crystal, space group, system, functional, remark, result
SnIr3O8, "P2/m, monoclinic", -, DFT-PBE, -, average DOS within approximately ±0.4 eV of the Fermi level 0.414 states/eV per atom
rock salt indium nitride, "Fm-3m, cubic", -, rVV10, doubtful, average DOS within approximately ±0.4 eV of the Fermi level 0.051 states/eV per atom
GeSi8C3, "P3m1, trigonal", -, DFT (LDA), -, average DOS within approximately ±0.4 eV of the Fermi level 0.218 states/eV per atom
1T-hafnium ditelluride, -, "Lu at the Hf position (LuHf), doped with 11.1% lutetium", r2SCAN+D3(BJ), -, average DOS within approximately ±0.4 eV of the Fermi level 0.161 states/eV per atom
L12 Pt3Ni, -, -, r2SCAN+rVV10, "doubtful: the average over energy may be far from the value at the Fermi level itself, and can even change the other way", average DOS within approximately ±0.4 eV of the Fermi level 1.194 states/eV per atom
Ta3Nb2C5, C2/m, "neutral C vacancy (site 1 of 3), 30-atom cell", DFT-PBEsol, -, average DOS within approximately ±0.4 eV of the Fermi level 0.345 states/eV per atom
FeLiP, "P4/nmm, tetragonal", "As at the P position (AsP), 1 out of 8", rev-vdW-DF2, doubtful, average DOS within approximately ±0.4 eV of the Fermi level 0.497 states/eV per atom
Sc2Sr2CAs2, "P-6m2, hexagonal", "N at the C position (NC), 1 out of 4", DFT-r2SCAN, -, average DOS within approximately ±0.4 eV of the Fermi level 0.264 states/eV per atom
γ-titanium aluminide, -, "In at the Al position (InAl), 1 out of 16", DFT-r2SCAN, -, average DOS within approximately ±0.4 eV of the Fermi level 0.779 states/eV per atom
Ir2PtCoSi4, Pm, -, DFT-PBEsol, -, average DOS within approximately ±0.4 eV of the Fermi level 0.291 states/eV per atom
Ta2HfC3, "Immm, orthorhombic", -, LAK, -, average DOS within approximately ±0.4 eV of the Fermi level 0.253 states/eV per atom
ZrHfC2, "Pmmn, orthorhombic", -, DFT-PBE, -, average DOS within approximately ±0.4 eV of the Fermi level 0.144 states/eV per atom
NaFeAs, P4/nmm, "neutral Fe vacancy, 24-atom cell", r2SCAN+rVV10, -, average DOS within approximately ±0.4 eV of the Fermi level 0.435 states/eV per atom; near-EF spin polarization 5.43 %; total spin moment per cell 20.07 Bohr magnetons; maximum atom-resolved spin moment 2.821 Bohr magnetons
platinum ditelluride (PtTe2), "P-3m1, trigonal", "Sb at the Te position (SbTe), doped with 5.56% antimony", optB88-vdW, -, average DOS within approximately ±0.4 eV of the Fermi level 0.360 states/eV per atom
fluorite-type chromium dihydride, -, "Hf at the Cr position (HfCr), 1 out of 8", DFT-PBE, not the ground state, average DOS within approximately ±0.4 eV of the Fermi level 0.547 states/eV per atom; near-EF spin polarization 12.32 %; maximum atom-resolved spin moment 1.472 Bohr magnetons
Ge3Sn, "C2/m, monoclinic", "As at the Ge position (AsGe) (next to 2 Ge and 2 Sn), 1 out of 24", DFT-PBE, -, average DOS within approximately ±0.4 eV of the Fermi level 0.167 states/eV per atom
WHfO4, Pmmm, -, DFT-PBEsol, -, average DOS within approximately ±0.4 eV of the Fermi level 0.489 states/eV per atom
Pt4SSe3Te4, "P3m1, trigonal", "As at the Te position (AsTe) (site 2 of 4), doped with 8.33% arsenic", PBE+D3(BJ), -, average DOS within approximately ±0.4 eV of the Fermi level 0.345 states/eV per atom
KLaTa2O6, Cmmm, "F substituting for O (site 1 of 3), 1 in 18", DFT-PBE, -, average DOS within approximately ±0.4 eV of the Fermi level 0.284 states/eV per atom
TiZrHf2N4, "P-1, triclinic", -, DFT-PBEsol, -, average DOS within approximately ±0.4 eV of the Fermi level 0.365 states/eV per atom
WTaC2, "P-6m2, hexagonal", -, DFT-PBEsol, doubtful, average DOS within approximately ±0.4 eV of the Fermi level 0.385 states/eV per atom
PdCo4Fe5, "P4/mmm, tetragonal", -, DFT-PBEsol, -, average DOS within approximately ±0.4 eV of the Fermi level 0.860 states/eV per atom; near-EF spin polarization -64.20 %; maximum atom-resolved spin moment 2.842 Bohr magnetons
Ga4In2P3Sb3, "Pmm2, orthorhombic", -, DFT-r2SCAN, -, average DOS within approximately ±0.4 eV of the Fermi level 0.027 states/eV per atom
MoW3GeSi7, "Cm, monoclinic", "neutral Si monovacancy (VSi) (site 7 of 7), 36-atom host supercell", DFT-PBEsol, -, average DOS within approximately ±0.4 eV of the Fermi level 0.313 states/eV per atom
CdLaLiP2, "Pmmm, orthorhombic", -, DFT (LDA), -, average DOS within approximately ±0.4 eV of the Fermi level 0.312 states/eV per atom
Ba2TiRuO6, Fm-3m, "V substituting for Ti, 1 in 4", DFT-r2SCAN, doubtful, average DOS within approximately ±0.4 eV of the Fermi level 0.205 states/eV per atom; near-EF spin polarization -96.89 %; total spin moment per cell 7 Bohr magnetons; maximum atom-resolved spin moment 1.216 Bohr magnetons
SnHfSe4, "C2/m, monoclinic", -, DFT-PBE, doubtful, average DOS within approximately ±0.4 eV of the Fermi level 0.224 states/eV per atom
La3Al11, C2/m, "Y substituting for La (site 2 of 2), 1 in 6", DFT-PBEsol, -, average DOS within approximately ±0.4 eV of the Fermi level 0.360 states/eV per atom
In4Ag3, "Amm2, orthorhombic", "Cd at the In position (CdIn) (11-fold site), doped with 25% cadmium", DFT-PBEsol, -, average DOS within approximately ±0.4 eV of the Fermi level 0.321 states/eV per atom
Sn5Mn6MgGe, "P6mm, hexagonal", -, DFT-PBEsol, -, average DOS within approximately ±0.4 eV of the Fermi level 0.610 states/eV per atom; near-EF spin polarization -24.91 %; maximum atom-resolved spin moment 2.314 Bohr magnetons; ΔE_mix vs. P6/mmm MgMn6Sn6 and P6/mmm MgMn6Ge6 38.26 meV atom⁻¹
C15 V2Hf, -, "Ta at the vanadium position (Ta_V), 1 out of 16", DFT-PBE, doubtful, average DOS within approximately ±0.4 eV of the Fermi level 1.792 states/eV per atom
SnPbSi2Ge4, Fmm2, -, DFT (LDA), -, average DOS within approximately ±0.4 eV of the Fermi level 0.076 states/eV per atom